Calculated properties

We ran r²SCAN with half a core hole on an O atom (neighbours Ga at 1.90 Å (which has 6 O), In at 2.03 Å (4 O), In at 2.09 Å (6 O)) in glassy InGaZnO4 (defect-free quenched configuration #4, spectral broadening 1 eV, measured ZnO peak used as the energy calibration standard) (remark: not checked against measurements; a learned potential made the glass) and found that its oxygen K-edge photoabsorption cross section at peak 1 of 4 is 0.66 Mb, its absolute height of the 2nd of 4 peaks in the oxygen K-edge absorption spectrum is 0.95 Mb, its σ_peak (O K-edge XAS, peak 3 of 4) is 0.98 Mb and its cross section at the 4th of 4 maxima in the O K-edge XANES is 0.39 Mb.
When an O atom (neighbours In at 2.10 Å (which has 5 O), In at 2.12 Å (5 O), In at 2.12 Å (5 O), In at 2.52 Å (6 O); 2.74 Å from the defect) at an O vacancy (charge +2; the missing O was bonded to 3 In and 1 Zn; nearest metals In at 2.3 Å, In at 2.4 Å, In at 2.4 Å, Zn at 2.7 Å and Ga at 3.6 Å) in amorphous In-Ga-Zn oxide (In:Ga:Zn = 4:1:1) (1 eV broadening, energy scale calibrated to ZnO's measured peak) is calculated with r²SCAN with half a core hole (remark: not checked against measurements; a learned potential made the glass; includes a lasting rearrangement of the glass), the oxygen K-edge photoabsorption cross section at peak 1 of 3 is 1.11 Mb, the absolute height of the 2nd of 3 peaks in the oxygen K-edge absorption spectrum is 0.72 Mb and the σ_peak (O K-edge XAS, peak 3 of 3) is 0.69 Mb.
When an O atom (neighbours Zn at 1.97 Å (which has 4 O), In at 2.17 Å (6 O), In at 2.17 Å (6 O), In at 2.22 Å (5 O)) in amorphous In-Zn oxide (In:Zn = 1:1) (defect-free, quenched sample 3, 1 eV broadening, energy scale calibrated to ZnO's measured peak) is calculated with r²SCAN with half a core hole (remark: not checked against measurements; a learned potential made the glass), the oxygen K-edge photoabsorption cross section at peak 1 of 3 is 0.96 Mb, the absolute height of the 2nd of 3 peaks in the oxygen K-edge absorption spectrum is 0.99 Mb and the σ_peak (O K-edge XAS, peak 3 of 3) is 0.39 Mb.
When an O atom (neighbours Ga at 1.83 Å (which has 4 O), Ga at 1.86 Å (5 O), In at 2.13 Å (5 O)) in amorphous oxide with a metal composition of In:Ga:Zn = 1:2:1 (defect-free quenched configuration #3, spectral broadening 1 eV, measured ZnO peak used as the energy calibration standard) is calculated with r²SCAN with a full core hole (remark: not checked against measurements; a learned potential made the glass), the oxygen K-edge photoabsorption cross section at peak 1 of 2 is 1.13 Mb and the absolute height of the 2nd of 2 peaks in the oxygen K-edge absorption spectrum is 1.07 Mb.
When an O atom (neighbours Ga at 1.88 Å (which has 4 O), Ga at 1.89 Å (4 O), Zn at 1.99 Å (4 O)) in amorphous oxide with a metal composition of In:Ga:Zn = 2:1:2 (defect-free quenched configuration #1, spectral broadening 1 eV, measured ZnO peak used as the energy calibration standard) is calculated with r²SCAN with a full core hole (remark: not checked against measurements; a learned potential made the glass), the oxygen K-edge photoabsorption cross section at peak 1 of 3 is 1.27 Mb, the absolute height of the 2nd of 3 peaks in the oxygen K-edge absorption spectrum is 1.14 Mb and the σ_peak (O K-edge XAS, peak 3 of 3) is 0.40 Mb.
When an O atom (neighbours Ga at 1.85 Å (which has 4 O), Ga at 1.85 Å (4 O), Ga at 2.25 Å (5 O)) in amorphous Ga2O3 (defect-free, quenched sample 1, 1 eV broadening, energy scale calibrated to ZnO's measured peak) is calculated with r²SCAN with a full core hole (remark: not checked against measurements; a learned potential made the glass), the oxygen K-edge photoabsorption cross section at peak 1 of 3 is 1.19 Mb, the absolute height of the 2nd of 3 peaks in the oxygen K-edge absorption spectrum is 0.89 Mb and the σ_peak (O K-edge XAS, peak 3 of 3) is 0.35 Mb.
We ran r²SCAN with half a core hole on an O atom (neighbours Ga at 1.90 Å (which has 4 O), Zn at 1.99 Å (4 O), Zn at 2.05 Å (5 O), Zn at 2.21 Å (4 O)) in amorphous In-Ga-Zn oxide (In:Ga:Zn = 1:3:6) (defect-free, quenched sample 3, 1 eV broadening, energy scale calibrated to ZnO's measured peak) (remark: not checked against measurements; a learned potential made the glass) and found that its oxygen K-edge photoabsorption cross section at peak 1 of 4 is 1.49 Mb, its absolute height of the 2nd of 4 peaks in the oxygen K-edge absorption spectrum is 0.76 Mb, its σ_peak (O K-edge XAS, peak 3 of 4) is 0.50 Mb and its cross section at the 4th of 4 maxima in the O K-edge XANES is 0.60 Mb.
We ran r²SCAN with half a core hole on an O atom (neighbours Zn at 1.95 Å (which has 3 O), Zn at 1.98 Å (4 O), In at 2.09 Å (5 O), In at 2.13 Å (6 O); 2.78 Å from the defect) at an O vacancy (charge 0; the missing O was bonded to 2 In and 2 Zn; nearest metals Zn at 1.6 Å, In at 2.0 Å, Zn at 2.2 Å, In at 2.6 Å and Zn at 2.7 Å) in amorphous indium-zinc oxide (1:3 In:Zn) (broadened by 1 eV, energy scale aligned to the experimental peak of ZnO) (remark: not checked against measurements; a learned potential made the glass; it may ionize in a larger cell) and found that its oxygen K-edge photoabsorption cross section at peak 1 of 2 is 0.76 Mb and its absolute height of the 2nd of 2 peaks in the oxygen K-edge absorption spectrum is 1.15 Mb.
We ran r²SCAN with a full core hole on an O atom (neighbours In at 2.05 Å (which has 5 O), In at 2.25 Å (5 O), In at 2.27 Å (5 O), In at 2.32 Å (6 O)) in amorphous In-Ga-Zn oxide (In:Ga:Zn = 3:1:1) (defect-free, quenched sample 1, 1 eV broadening, energy scale calibrated to ZnO's measured peak) (remark: not checked against measurements; a learned potential made the glass) and found that its oxygen K-edge photoabsorption cross section at peak 1 of 3 is 1.14 Mb, its absolute height of the 2nd of 3 peaks in the oxygen K-edge absorption spectrum is 0.86 Mb and its σ_peak (O K-edge XAS, peak 3 of 3) is 0.42 Mb.
We ran r²SCAN with half a core hole on an O atom (neighbours Zn at 1.94 Å (which has 4 O), Ga at 1.98 Å (5 O), Ga at 2.00 Å (5 O), In at 2.36 Å (6 O)) in amorphous oxide with a metal composition of In:Ga:Zn = 2:2:1 (defect-free quenched configuration #4, spectral broadening 1 eV, measured ZnO peak used as the energy calibration standard) (remark: not checked against measurements; a learned potential made the glass) and found that its oxygen K-edge photoabsorption cross section at peak 1 of 2 is 1.54 Mb and its absolute height of the 2nd of 2 peaks in the oxygen K-edge absorption spectrum is 1.47 Mb.
When an O atom (neighbours Zn at 1.92 Å (which has 5 O), Zn at 1.98 Å (5 O), Zn at 2.01 Å (4 O), In at 2.19 Å (5 O)) in amorphous In-Ga-Zn oxide (In:Ga:Zn = 1:1:2) (defect-free, quenched sample 3, 1 eV broadening, energy scale calibrated to ZnO's measured peak) is calculated with r²SCAN with a full core hole (remark: not checked against measurements; a learned potential made the glass), the oxygen K-edge photoabsorption cross section at peak 1 of 4 is 0.87 Mb, the absolute height of the 2nd of 4 peaks in the oxygen K-edge absorption spectrum is 0.87 Mb, the σ_peak (O K-edge XAS, peak 3 of 4) is 0.83 Mb and the cross section at the 4th of 4 maxima in the O K-edge XANES is 0.65 Mb.
We ran r²SCAN with half a core hole on an O atom (neighbours In at 2.11 Å (which has 5 O), In at 2.23 Å (4 O), In at 2.25 Å (5 O), In at 2.34 Å (5 O); 2.09 Å from the defect) at an O vacancy (charge +2; the missing O was bonded to 4 In; nearest metals In at 2.1 Å, In at 2.3 Å, In at 2.7 Å, In at 2.9 Å and In at 3.2 Å) in amorphous oxide with a metal composition of In:Ga:Zn = 10:1:1 (broadened by 1 eV, energy scale aligned to the experimental peak of ZnO) (remark: not checked against measurements; a learned potential made the glass) and found that its oxygen K-edge photoabsorption cross section at peak 1 of 3 is 1.35 Mb, its absolute height of the 2nd of 3 peaks in the oxygen K-edge absorption spectrum is 0.72 Mb and its σ_peak (O K-edge XAS, peak 3 of 3) is 0.85 Mb.
We ran r²SCAN with a full core hole on an O atom (neighbours Ga at 1.88 Å (which has 4 O), Zn at 1.94 Å (4 O), Zn at 2.03 Å (4 O), Ga at 2.23 Å (5 O)) in amorphous oxide with a metal composition of In:Ga:Zn = 2:1:1 (defect-free quenched configuration #1, spectral broadening 1 eV, measured ZnO peak used as the energy calibration standard) (remark: not checked against measurements; a learned potential made the glass) and found that its oxygen K-edge photoabsorption cross section at peak 1 of 2 is 1.31 Mb and its absolute height of the 2nd of 2 peaks in the oxygen K-edge absorption spectrum is 1.13 Mb.
When an O atom (of a hydroxyl; neighbours Zn at 2.01 Å (which has 4 O), Zn at 2.09 Å (5 O), In at 2.21 Å (6 O); H at 0.974 Å; 0.97 Å from the defect) at interstitial H (charge +1; as a hydroxyl; nearest metals Zn at 2.3 Å, Zn at 2.5 Å, Zn at 2.5 Å, In at 2.6 Å and Ga at 2.7 Å) in amorphous oxide with a metal composition of In:Ga:Zn = 1:1:4 (broadened by 1 eV, energy scale aligned to the experimental peak of ZnO) is calculated with LAK with a full core hole on r²SCAN geometries (remark: not checked against measurements; a learned potential made the glass), the oxygen K-edge photoabsorption cross section at peak 1 of 2 is 1.35 Mb and the absolute height of the 2nd of 2 peaks in the oxygen K-edge absorption spectrum is 0.55 Mb.